Computed values

- bare (-111) surface of monoclinic HfO2, ligand transfer O* + BF3 → O-BF2* + F*, which hands F to a top Hf atom (originally bonded to 6 O), periodic surface cell, 1.31 nm² in area: HSE06-D3(BJ)//r2SCAN+rVV10 (remark: not checked against measurements) adsorption energy before reaction (negative if bound) -2.43 eV, reaction energy (from the separated reactants to the product) -2.03 eV
- Si(111), with one H on each top Si atom, etch step (*Si)Si(OH)3 + H2O(g) → *SiH + Si(OH)4(g) (H2O breaking the last Si-Si back bond), 1.15 nm² cell: r2SCAN+rVV10 (remark: not checked against measurements; the reference surface relaxed to a lower form) adsorption energy before reaction (negative if bound) -0.50 eV, reaction energy (from the separated reactants to the separated products) -0.87 eV, reaction energy (from the separated reactants to the adsorbed products, before desorption) -1.12 eV, desorption energy of the gaseous product 0.25 eV
- α-AlF3(01-12) at its fivefold site, ligand transfer F* + SiHCl(CH3)2 → Cl* + SiHF(CH3)2, which hands Cl to a top Al atom (originally bonded to 5 F), 1.92 nm² cell: RPBE//r2SCAN+rVV10 (remark: not checked against measurements) adsorption energy before reaction (negative if bound) -0.05 eV, reaction energy (from the separated reactants to the adsorbed products, before desorption) 0.30 eV
- hydroxylated (0001) surface of α-quartz SiO2 with 9.7 geminal silanol groups nm⁻², etch step (*O)2Si(OH)2 + SF4(g) → (*O)2SiF(OH) + SF3(OH)(g) (SF4 replacing OH), periodic surface cell, 1.44 nm² in area: ωB97M-V//r2SCAN+rVV10 with a CCSD(T) cluster correction (remark: not checked against measurements) adsorption energy before reaction (negative if bound) -0.28 eV, reaction energy (from the separated reactants to the separated products) -0.34 eV, reaction energy (from the separated reactants to the adsorbed products, before desorption) -0.28 eV, desorption energy of the gaseous product -0.06 eV
- amorphous Si3N4 with 4.3 NH2 and 4.3 NH per nm², etch step (*N)2(*NH)Si(NH2) + HF(g) → (*N)2(*NH)SiF + NH3(g) (HF replacing NH2, with a neighbouring group of the surface as the proton's relay), at the Si that starts bonded to N at 1.71, N at 1.71, N at 1.81 and N at 1.85 Å, whose 1.71 Å bond breaks, 1.16 nm² cell: r2SCAN+rVV10 (remark: not checked against measurements; one patch of a glass that a learned potential made; one site of one small amorphous model; the surface is metastable, as it has a lower form) adsorption energy before reaction (negative if bound) -0.64 eV
- GaAs (001) (beta2(2x4) reconstruction, otherwise clean), reaction PH3(g) + CH3* → PH2* + CH4(g) (exchange with a surface group; the molecule's H atom bonds to the surface group's C atom, and the rest of the molecule stays on the surface) at a surface Ga atom at the trench's edge, neighbouring As site occupied by H, cell area 2.55 nm²: r2SCAN+rVV10 (remark: not checked against measurements) adsorption energy before reaction (negative if bound) -0.81 eV, reaction energy (from the separated reactants to the separated products) -0.10 eV, reaction energy (from the separated reactants to the adsorbed products, before desorption) -0.35 eV, desorption energy of the gaseous product 0.25 eV
- Si0.5Ge0.5(100) (2×1) reconstruction with one Cl on each atom of the dimers, etch step (*Ge)(*Si)SiCl2 + Cl2(g) → (*Si)SiCl3 + *GeCl (Cl2 breaking the Si-Ge back bond; once the site has reacted with 1 Cl2), periodic surface cell, 1.22 nm² in area: RPBE//r2SCAN+rVV10 (remark: not checked against measurements; includes the strain of a crowded layer; one random arrangement of the alloy) adsorption energy before reaction (negative if bound) 0.13 eV, reaction energy (from the separated reactants to the product) -0.46 eV
- bare W(110) surface, reaction WF6 → WF5* + F* (dissociative adsorption), slab model with a 1.13 nm² lateral cell: RPBE//r2SCAN+rVV10 (remark: not checked against measurements) adsorption energy before reaction (negative if bound) -0.38 eV, reaction energy (from the separated reactants to the product) -1.48 eV, reaction energy (from the separated reactants to the product, at the best site found) -1.55 eV
- a-InGaZnO4, surface OH number density = 6.9 per nm², etch step *Ga + *OH + HI(g) → *Ga-I + H2O(g) (HI turning OH into H2O, with its I going to Ga), periodic surface cell, 1.16 nm² in area: HSE06-D3(BJ)//r2SCAN+rVV10 (remark: not checked against measurements; one patch of a glass that a learned potential made; the surface is metastable, as it has a lower form) adsorption energy before reaction (negative if bound) -0.55 eV, reaction energy (from the separated reactants to the separated products) -1.17 eV, reaction energy (from the separated reactants to the adsorbed products, before desorption) -1.84 eV, desorption energy of the gaseous product 0.67 eV
- Al2O3(0001) (α phase, bare surface), etch step CCl4(g) → CCl3 (near the surface, with no covalent bond to it) + Cl (on 1 Al), where the CCl3 is held as a cation (CCl4 breaking its C-Cl bond), periodic surface cell, 1.37 nm² in area: rev-vdW-DF2//r2SCAN+rVV10 (remark: not checked against measurements) adsorption energy before reaction (negative if bound) -0.63 eV
- Si(001)-(2×1)-Cl surface, one C atom located just below the surface reaction site, reaction SiH4(g) + Cl* → H* + SiH3Cl(g) (exchange with a surface group; the two bonds swap partners) at a surface Si atom, slab model with a 2.36 nm² lateral cell: RPBE//r2SCAN+rVV10 (remark: not checked against measurements) adsorption energy before reaction (negative if bound) 0.07 eV, reaction energy (from the separated reactants to the separated products) -0.29 eV, reaction energy (from the separated reactants to the adsorbed products, before desorption) -0.21 eV, desorption energy of the gaseous product -0.09 eV
- fluorinated (010)-oriented beta-phase Ga2O3, fluorine areal density 11.6×10¹⁴ cm⁻², ligand transfer F* + Hacac → acac* + HF, which hands acac to a top Ga atom (originally bonded to 3 F and 2 O), periodic surface cell, 1.37 nm² in area: ωB97M-V//r2SCAN+rVV10 (remark: not checked against measurements; the surface is metastable, as it has a lower form) adsorption energy before reaction (negative if bound) -2.05 eV, reaction energy (from the separated reactants to the separated products) -0.91 eV, reaction energy (from the separated reactants to the adsorbed products, before desorption) -1.58 eV, desorption energy of the gaseous product 0.67 eV, reaction energy (from the separated reactants to the separated products, in the surface's lowest form found) -1.12 eV